Formula & Symmetry & Theory & Result \\
\hline
Na$_2$TmTl$_5$ & P4/mmm & DFT-r2SCAN & volume per atom 26.7 Å3/atom \\
Na$_3$GeS$_3$ & R$\bar{3}$ & r2SCAN+rVV10 & calculated band gap E$_g$ 2.74 eV \\